DFT results

Calculations on a missing O atom near the SiO2-on-4H-SiC interface on the polar faces (model 3) (0.6 Å into the amorphous SiO2 from interface 2, the C face, (000-1), of 4H-SiC against SiO2, total charge +1, reaction: among the atoms of Si-H-C, a step that breaks C-H and Si-H and forms C-Si and O-H) with HISS (remark: one path at one site in one model; a more direct path may be much lower; the products have a lower arrangement; not checked against measurements) yield a reverse barrier of 1.19 eV.